Computed values

Crystal  Symmetry  Case  Method  Lattice heat conductivity [W/(m·K)]  κL (isotopically pure) [W/(m·K)]  Lattice thermal conductivity at a grain size of 100 nm [W/(m·K)]  Lattice component of thermal diffusivity [mm²/s]  Heat capacity at constant volume (Cv) [MJ/(m³ K)]  Anharmonic phonon linewidth as a percentage of phonon frequency (weighted by heat capacity)
Ba3Pt2ZrO9  P63/mmc  at 300 K  DFT (r2SCAN)  3.4  3.5  2.8  1.5  2.34  1.9